Formula & Symmetry & System & Method & Remark & Result \\
\hline
bare rutile SnO2(110) & - & O atom (in C5HF6O2; bonded to C, and to Sn of the surface; one of 2 alike) of reacted hexafluoroacetylacetone (enol) (split into C5HF6O2 (on Sn) and H (on O)), coverage 0.78 per nm² & PBEsol ΔSCF on r²SCAN+rVV10 geometries & its lab check passed, but had no case like this; other products may be lower & BE(O 1s) relative to E_vac of the surface prior to adsorption (single-line experimental calibration) 538.06 eV; EB(O 1s) − EB(substrate O 1s) 1.23 eV \\
A-lanthanum(III) oxide & - & substitutional yttrium impurity at the lanthanum site next to an oxygen monovacancy, charge -1, spin 1/2, on the O site with 6 La at a mean 2.73 Å, about C1 symmetry, nucleus: La with 7 O at 2.37 to 2.91 Å, 3.73 Å from the atom with the most spin & r²SCAN on HSE06 geometries & this charge is never the stable one; the defect's images may have set the spin's place; the isotropic part lacks core polarization & ¹³⁹La Fermi contact hyperfine coupling -4.83 MHz; b(¹³⁹La) (A∥ = a_iso + 2b) 3.89 MHz \\
bilayer with SnS2 below and HfSSe above, AbC BaC stacking, HfSSe layered Se-Hf-S from the bottom & - & stacking listed bottom to top, anions in uppercase, layers strained to a common in-plane lattice constant & HSE06-D3(BJ) on r²SCAN+rVV10 geometries & not checked against measurements & potential step (top vacuum minus bottom vacuum) 17.6 mV \\
amorphous phase of In-Ga-Zn-O with 1:3:2 cation stoichiometry & - & O atom (neighbours Ga at 1.84 Å (which has 4 O), Zn at 1.90 Å (4 O), Zn at 1.91 Å (4 O); 3.25 Å from the defect) at an O vacancy (charge 0; the missing O was bonded to 2 In and 1 Ga; nearest metals In at 1.3 Å, In at 1.8 Å, Ga at 2.9 Å, Zn at 3.3 Å and Zn at 3.5 Å) & r²SCAN with a full core hole & such values missed their lab check; a learned potential made the glass & shift in the O K-edge absorption threshold with respect to the same atom without the defect -0.33 eV; change in oxygen K-edge X-ray absorption centroid energy from that of the same atom without the defect 0.14 eV \\
2H-aluminium nitride & - & substitutional selenium impurity at the nitrogen site, charge 0, spin 1/2, about Cs symmetry, nucleus: Al with 4 N at 1.90 to 1.92 Å and 1 Al at 2.64 Å, 2.64 Å from the atom with the most spin, mean of 2 alike & HSE06 & the isotropic part lacks core polarization & smallest-magnitude principal component of A(²⁷Al) 1.06 MHz; ²⁷Al principal hyperfine constant Aii (middle in magnitude) 1.17 MHz; largest-magnitude principal component of A(²⁷Al) 28.6 MHz \\
dissociation of SiH3CH3* into SiH2CH3* and H* on the Si-terminated (112) surface of tetragonal MoSi2 precovered with 16.9 Si/nm² & - & 1.24 nm² surface supercell & optB88-vdW//rev-vdW-DF2 & the same calculation in rev-vdW-DF2 missed its lab check on clean surfaces' barriers; the surface itself rearranges; the layer rearranges into a lower form than its reference; the layer has a lower arrangement that the search missed; counts from the reactant's rearranged layer & reaction barrier measured from the adsorbed reactant 0.35 eV \\
gas-phase reaction Nb(CH3)3Cl2 + HI → Nb(CH3)3ClI + HCl & - & - & PBE0-D3(BJ)//ωB97X-D3(BJ) & the same calculation in ωB97M-V missed its lab check on activation energies & activation enthalpy at 298 K relative to the separated reactants on the singlet surface 40.4 kJ mol⁻¹ \\
Al3Zr4 & P6/mmm & random vacancies on the Zr sublattice, defect concentration 6.2 per 100 sites overall, 11% on the Zr sublattice, FM starting configuration, frozen lattice, orientationally averaged, 1/ρ = 1/ρ_↑ + 1/ρ_↓ & PBEsol + Kubo-Greenwood & spin mixing could raise it; many defects may have changed form on relaxing; relaxed without spin & ρ_res 122 uOhm cm; residual electrical resistivity normalized by defect concentration 20 μΩ cm per % of sites \\
amorphous InGaZnO4 (cooled at 3 K/ps) & - & O atom (bonded to 2 In and 1 Zn; 3.92 Å from the defect) at an O vacancy with one H 3.6 Å away (charge -1; as H on metal; the missing O was bonded to 2 In and 1 Zn; the metals nearest to the vacant site are Zn at 1.4 Å, Ga at 1.5 Å, In at 2.4 Å, Zn at 2.9 Å and Zn at 3.5 Å) & HSE06 on r²SCAN geometries & such values missed their lab check; a learned potential made the glass; metals trap two of the electrons, and in HSE06 such forms are almost never as stable as charge +1 & C_Q(¹⁷O) 4.87 MHz \\
polar orthorhombic (Pca21) ZrO2 with uncompensated vacancies on 1.56% of the O sites & - & (111) film at -2% biaxial strain, Zr32O63 cell, uniform polarization reversal with oxygen crossing the cation planes, through Pbcm & LDA & not checked against measurements & polarization reversal barrier 100.6 meV per formula unit; end-point energy difference of the switching path (final minus initial) at fixed dopant arrangement 0.2 meV per formula unit; spontaneous polarisation along c, taken as half the switched charge 62.5 μC/cm2 \\
Li and Ta co-doped wurtzite AlN (12.5% and 12.5% of cation sites, respectively) & - & zero pressure, single Al36Li6Ta6N48 SQS realization, lowest switching path found with all atoms free to move independently, 48 f.u. & HSE06 on r²SCAN+rVV10 geometries & - & calculated band-gap energy (at the transition state) 1.10 eV \\
amorphous In-Zn-O with In:Zn = 5:1 & - & O atom (bonded to 2 In and 2 Zn; 3.72 Å from the defect) at an O vacancy holding two H (charge +2; as one H on metal and a hydroxyl; the missing O was bonded to 3 In; nearest metals In at 2.0 Å, In at 2.1 Å, In at 2.3 Å, Zn at 3.4 Å and In at 3.6 Å) & HSE06 on r²SCAN geometries & such values missed their lab check; a learned potential made the glass & C_Q(¹⁷O) -1.59 MHz \\
monoclinic ZrO2 & P21/c & Nb on Zr's site next to interstitial O, charge -1, atom: Zr with 8 O at 2.07 to 2.39 Å, 2.2 Å from the defect & HSE06 ΔSCF on r²SCAN geometries & such values missed their lab check, which had only other elements & ΔEB(Zr 3d) relative to the perfect crystal 0.03 eV \\
amorphous phase of In-Ga-Zn-O with 3:1:1 cation stoichiometry & - & In atom (bonded to 6 O at 2.08 to 2.32 Å) (the highest in coupling of 3 such), defect-free quenched configuration #5 & HSE06 on r²SCAN geometries & such values missed their lab check, which had only other elements; a learned potential made the glass & ¹¹⁵In C_Q 158 MHz \\
amorphous-phase SrTiO3 & - & reaction Sr-O + NH3 → Sr-NH2 + H-O of one molecule with one Sr-O bond, one scissile bond of 2.41 Å picked for a low-energy TS, attacked Sr centre bearing 7 O, departing O bearing 2 Ti and 1 Sr at 106° and 159° to the scissile bond & PBE0-D3(BJ) on r²SCAN+rVV10 geometries & a learned potential made the glass; the attacked bond doesn't fully break & calculated zone-centre energy gap of the cell at the reaction's saddle point 5.22 eV; calculated Γ–Γ gap of the periodic cell in the product configuration 5.07 eV \\
reaction Ir(cod)(Cp)* → Ir(Cp)* + cod* on Ir(211) precovered with 7.7 O per nm² & - & 1.82 nm² cell, cod: 1,5-cyclooctadiene & RPBE//rev-vdW-DF2 & any barrier to entering the layer is left out & transition-state energy relative to the gas-phase reactant 1.74 eV \\
amorphous Ta2O5 with 4.7 OH groups/nm² & - & O atom (bonded to H and C, and to Ta of the surface) of intact adsorbed EtOH, adsorbed at a surface density of 0.79 × 10¹⁴ per cm² & HSE06 ΔSCF on r²SCAN+rVV10 geometries & not checked against measurements; one small patch, and a learned potential made the glass; the surface is metastable, as it has a lower form & ΔEB O 1s relative to gas-phase EtOH O bonded to H and C -0.29 eV \\
polar orthorhombic (Pca21) ZrO2 with Sr on 6.25% of the cation sites and Ta on 12.5% of the cation sites & - & zero pressure, single Zr26Ta4Sr2O64 SQS realization, uniform (no nucleation or domain walls) switching via Pbcm with through-plane O displacement past the cations & HSE06 on r²SCAN+rVV10 geometries & not checked against measurements & polarization reversal barrier 164.9 meV per formula unit \\
In2O3 with an amorphous structure & - & In atom (bonded to 5 O; to 6 O without the defect; 2.11 Å from the defect) at an O vacancy with one H 2.8 Å away (charge -1; as H on metal; the missing O was bonded to 4 In; the metals nearest to the vacant site are In at 1.8 Å, In at 2.1 Å, In at 2.1 Å, In at 2.6 Å and In at 3.7 Å) & r2SCAN & such values missed their lab check, which had only other elements; a learned potential made the glass; it may ionize in a larger cell; metals trap two of the electrons, and in HSE06 such forms are almost never as stable as charge +1 & ¹¹⁵In C_Q 280 MHz; ηQ 0.89 \\
monolayer NbOClI of NbOI2 type, Cl-top and I-bottom & - & with the ferroelectric distortion removed, cell fully relaxed & LDA & not checked against measurements; it has no polar well & ΔE relative to the polar phase -0.01 meV per 8-atom cell \\
an extra La atom in porous organosilicate glass (SiCOH) with two methyl groups to three Si & - & charge +2, mean over cells' lowest sites & r2SCAN & the glass is a bond-switching model & Bader charge on the La atom 1.68 e; total magnetisation 1 Bohr magnetons \\
zinc-blende GaAs & F-43m & interstitial W, charge +2, spin 1, about C3v symmetry, nucleus: As with 4 Ga at 2.38 to 2.47 Å, 5.07 Å from the atom with the most spin, mean of 3 alike & DD-PBE0 on HSE06 geometries & - & ⁷⁵As NQCC 59.6 MHz; integrated spin magnetization in the atom's Voronoi volume 0.020 electrons \\
amorphous In-Ga-Zn oxide (In:Ga:Zn = 1:4:1) & - & Ga atom (bonded to 4 O; 3.49 Å from the defect) at an O vacancy holding one H (charge +1; as H on metal; the missing O was bonded to 1 In, 1 Ga and 1 Zn; nearest metals Ga at 1.9 Å, In at 2.1 Å, Zn at 2.2 Å, Ga at 3.5 Å and Zn at 3.6 Å) & r2SCAN & not checked against measurements; a learned potential made the glass; without the cell's charged background, about 0.2 eV higher per unit of positive charge; with the core hole its sign may differ & initial-state contribution to the Ga 1s binding energy shift from the average over Ga atoms in the defect-free film -0.06 eV; change in the atom's initial-state Ga 1s binding energy on introducing the defect 0.10 eV \\
TaHBr4 + SiH4 → TaH2Br3 + SiH3Br ligand-exchange transition state in the gas phase & - & on the singlet potential energy surface & ωB97X-D3(BJ) & - & abs(ν_imag) 242 cm^-1; Ta–Si bond length (additional bond between the reactants) 3.21 Å; Ta–Si Mayer BO (additional inter-reactant bond) 0.20; Hirshfeld charge of the first reactant fragment 0.02 e \\
NbAl3 & I4/mmm & N migration by the interstitial mechanism & r²SCAN+rVV10 on rescaled r²SCAN geometries & not checked against measurements & activation barrier for 3D migration neglecting zero-point vibrational energy 1.42 eV; 3D diffusion barrier with r2SCAN zero-point correction 1.40 eV \\
the reaction Al(N(CH3)2)2(Me-amd)* → Al(N(CH3)2)2* + Me-amd* on Al-terminated NiAl(100) & - & Me-amd: N,N'-dimethylacetamidinate & harmonic transition-state theory on r²SCAN+rVV10//rev-vdW-DF2 & the same calculation in rev-vdW-DF2 missed its lab check on barriers; the barrier may be far too high, as the path may not begin at the reactant's lowest pose & log10 kf(200 °C) in s⁻¹ 4.7; log10 kf(300 °C) in s⁻¹ 6.2; log10 kf(400 °C) in s⁻¹ 7.3; log10 of the backward rate constant in site⁻¹ s⁻¹ at 300 °C and unit coverages 4.8; log10 of the probability of reaction per surface impingement from the gas at 300 °C 0.0 \\
gas-phase oxygen transfer Ir(acac)(cod) + N2O → IrO(acac)(cod) + N2 & - & acac: acetylacetonate, cod: 1,5-cyclooctadiene & ωB97M-V//ωB97X-D3(BJ) & this method missed its lab check on activation energies; strong spin-orbit coupling is left out; a far lower saddle may exist & transition-state enthalpy relative to the separated reactants at 298 K for the triplet pathway 147.4 kJ mol⁻¹ \\
hydroxylated β-Ga2O3(010) surface (5.8 terminal OH nm⁻², 5.8 bridging OH nm⁻²) & - & reaction O-Ga(NMe2)2* + H2O → O-Ga(NMe2)(OH)* + HNMe2 (co-reactant's ligand exchange; following O-H* + Ga(NMe2)3 → O-Ga(NMe2)2* + HNMe2; the grafted Ga is bonded to one O and one OH of the surface), surface cell area 1.37 nm² & r²SCAN+rVV10 & this method missed its lab check on barriers; a higher saddle may lie on the way; other bonds change too; the path ends above the lowest product, and the step's own rise may be far lower; the saddle covers only a later part of the step & ΔE‡_overall, largest rise from any state to a subsequent one, desorption step included 0.97 eV \\
α-quartz GeO2 & P3121 & Al on Ge's site next to P on Ge's site, charge +1, spin 1/2, about C1 symmetry & PBEsol on HSE06 geometries & HSE06, which gave the structure, may spread the hole too far & spin population summed over all Al atoms -0.01 electrons; spin population summed over all Ge atoms -0.01 electrons; spin population summed over all O atoms 1.02 electrons; spin population summed over all P atoms 0.00 electrons \\
regular Si atom (as a self-trapping site) near the interface of SiO2 on Si(110) & - & within a-SiO2, 4.4 Å beyond interface 1, first shell of 4 O & r2SCAN & one site in one model; shallow levels aren't counted & charge state of lowest formation energy over the whole Si band gap 0.00 e \\
a-SiO2 with 4.1 F atoms/nm² & - & etch step (*O)SiF3 + CH3F(g) → *OCH3 + SiF4(g) (CH3F breaking the last Si-O back bond; once the site has reacted with 2 HF), scission of the 1.60 Å bond at the Si with starting bonds Si-F 1.56, 1.57, 1.57 Å and Si-O 1.60 Å, in-plane cell area 1.45 nm² & r²SCAN+rVV10 & this method missed its lab check on barriers; one patch of a glass that a learned potential made; one site of one small amorphous model; the surface is metastable, as it has a lower form & intrinsic activation barrier (referenced to the adsorbed reactants) 2.69 eV; relative TS energy (separated reactants = 0) 2.34 eV; activation energy of the reverse reaction starting from the adsorbed products 2.39 eV \\
Zn2SnO4 (P4122) with Mo on 25% of the Sn sites (3.1×10²¹ cm⁻³) & - & periodic array of neutral dopants, at the undoped r2SCAN lattice, no spin-orbit coupling & r2SCAN & not checked against measurements & mean energy of the minority-spin Mo d level in the conduction band relative to the VBM 4.01 eV; onset of the minority-spin Mo d-derived conduction-band states above the VBM 3.33 eV; top of the minority-spin Mo d level in the conduction band above the valence band edge 4.70 eV; occupation of the minority-spin Mo d state in the CB 0.0 %; percentage of the minority-spin Mo d level in the conduction band residing on the Mo atom 73 % \\